Task: estimate the GGA-PBEsol result for Rh at the Zr position (Rh_Zr) in zirconium trisulphide (P2₁/m) (1/8 substitution).
Answer: M_tot per cell 0.999 Bohr magnetons and maximum atom-resolved spin moment 0.204 Bohr magnetons

Q: What does DD-RSH-CAM give for a neutral In vacancy (V_In) (6-fold site) in ordered Cd₀.₅Zn₀.₅In₂O₄ (C2/m) (supercell of 28 atoms)?
A: The M_tot per cell is 3 Bohr magnetons and the maximum atom-resolved spin moment is 0.812 Bohr magnetons.

Task: estimate the TASK result for Cd at the Li position (Cd_Li) in half-Heusler lithium magnesium nitride (1/16 substitution) (remark: doubtful: the moment doesn't fit the electron count, so bands are partly filled on this k-mesh).
Answer: M_tot per cell 0.704 Bohr magnetons and maximum atom-resolved spin moment 0.067 Bohr magnetons

Task: estimate the GGA-PBEsol result for Ag substituting for Sr (6-fold site) in Sr3SiO5 (P4/ncc) (1 in 12).
Answer: M_tot per cell 1 Bohr magnetons and maximum atom-resolved spin moment 0.332 Bohr magnetons

Q: What does r²SCAN give for a neutral O vacancy (next to 2 Fe) in LiSr4Fe3O12 (Im-3m) (40-atom cell) (remark: doubtful)?
A: The M_tot per cell is 20.8 Bohr magnetons.

Task: estimate the r2SCAN+rVV10 result for Bi at the Se position (Bi_Se) in ordered Cd₀.₂₅Hg₀.₇₅Se (I-42m) (1/16 substitution) (remark: doubtful: the moment doesn't fit the electron count, so bands are partly filled on this k-mesh).
Answer: M_tot per cell 0.750 Bohr magnetons and maximum atom-resolved spin moment 0.200 Bohr magnetons

Q: What does optB86b-vdW+U give for P substituting for O (next to 3 Sc and 1 Zn) in ScZnGaO4 (R3m) (1 in 16)?
A: The M_tot per cell is 1 Bohr magnetons and the maximum atom-resolved spin moment is 0.321 Bohr magnetons.

Task: estimate the r2SCAN+rVV10 result for a neutral O vacancy (site 5 of 5) in H4MnPO5F (P-1) (24-atom cell).
Answer: M_tot per cell 10 Bohr magnetons and maximum atom-resolved spin moment 4.418 Bohr magnetons

Task: estimate the LDA result for neutral interstitial Cd (Cdᵢ) in Cd₃SSe₂ (P6₃mc) (supercell of 48 atoms).
Answer: M_tot per cell 0.032 Bohr magnetons and maximum atom-resolved spin moment 0.005 Bohr magnetons

Task: estimate the GGA-PBEsol result for Lu at the Ca position (Lu_Ca) (site 1 of 2) in NaCa₂AgBr₆ (R3) (1/6 substitution) (remark: doubtful: the moment doesn't fit the electron count, so bands are partly filled on this k-mesh).
Answer: M_tot per cell 0.778 Bohr magnetons and maximum atom-resolved spin moment 0.167 Bohr magnetons

Q: What does r²SCAN give for W at the Mg position (W_Mg) in magnesium aluminium oxide (I4₁/amd) (1/4 substitution)?
A: The M_tot per cell is 4 Bohr magnetons and the maximum atom-resolved spin moment is 2.752 Bohr magnetons.

Q: What does r²SCAN give for the neutral Cu interstitial (Cuᵢ) in RbKTeF₆ (P3) (supercell of 27 atoms)?
A: The M_tot per cell is 1 Bohr magnetons and the maximum atom-resolved spin moment is 0.514 Bohr magnetons.

Q: What does GGA-PBEsol give for Bi at the Sn position (Bi_Sn) in lead metastannate (R-3) (1/8 substitution)?
A: The M_tot per cell is 0.998 Bohr magnetons and the maximum atom-resolved spin moment is 0.145 Bohr magnetons.

Q: What does r2SCAN+rVV10 give for a neutral O vacancy (V_O) (site 2 of 3) in KCrC₄H₄O₁₀ (C2/m) (supercell of 40 atoms)?
A: The M_tot per cell is 6 Bohr magnetons and the maximum atom-resolved spin moment is 2.592 Bohr magnetons.

Task: estimate the r2SCAN+rVV10 result for a neutral Cl-on-Pd antisite in PdSe6Cl2 (P21/c) (36-atom cell).
Answer: M_tot per cell 1 Bohr magnetons and maximum atom-resolved spin moment 0.166 Bohr magnetons

Q: What does r2SCAN+rVV10 give for Al at the Mn position (Al_Mn) in defect chalcopyrite manganese selenogallate (1/5 substitution)?
A: The M_tot per cell is 19.07 Bohr magnetons and the maximum atom-resolved spin moment is 4.301 Bohr magnetons.

Q: What does GGA-PBEsol give for Ni at the Co position (Ni_Co) in double perovskite Pb₂CoTeO₆ (C2/m) (1/4 substitution)?
A: The M_tot per cell is 11 Bohr magnetons and the maximum atom-resolved spin moment is 2.518 Bohr magnetons.

Q: What does GGA-PBEsol give for As at the S position (As_S) (2-fold site) in NaH₂S₂O₄ (C2) (1/8 substitution)?
A: The M_tot per cell is 1 Bohr magnetons and the maximum atom-resolved spin moment is 0.350 Bohr magnetons.

Q: What does r2SCAN+SOC give for Bi substituting for Pr in KPrS2 (R-3m) (1 in 7)?
A: The M_tot per cell is 11.95 Bohr magnetons, the maximum atom-resolved spin moment is 1.881 Bohr magnetons and the magnitude of the largest atomic orbital magnetic moment is 0.401 Bohr magnetons.

Task: estimate the PBEsol+U result for Ti at the vanadium position (Ti_V) in K₃VO₈ (I-42m) (1/4 substitution).
Answer: M_tot per cell 0.997 Bohr magnetons and maximum atom-resolved spin moment 0.128 Bohr magnetons

Task: estimate the GGA-PBEsol result for Zn at the In position (Zn_In) in MgInGaO₄ (Imma) (1/4 substitution).
Answer: M_tot per cell 0.999 Bohr magnetons and maximum atom-resolved spin moment 0.146 Bohr magnetons

Q: What does r2SCAN+D3(BJ) give for Mg at the Si position (Mg_Si) in orthorhombic silicon(IV) sulfide (1/12 substitution)?
A: The M_tot per cell is 2 Bohr magnetons and the maximum atom-resolved spin moment is 0.203 Bohr magnetons.

Task: estimate the r²SCAN result for a neutral Ga vacancy (V_Ga) (site 2 of 2) in ordered Sc₀.₃₇₅Ga₀.₃₇₅Al₀.₂₅N (Cmm2) (supercell of 32 atoms) (remark: doubtful).
Answer: M_tot per cell 1 Bohr magnetons

Q: What does r²SCAN give for a neutral Br vacancy (V_Br) (site 1 of 3) in K₂CuBr₃ (Pnma) (supercell of 48 atoms)?
A: The M_tot per cell is 1 Bohr magnetons and the maximum atom-resolved spin moment is 0.177 Bohr magnetons.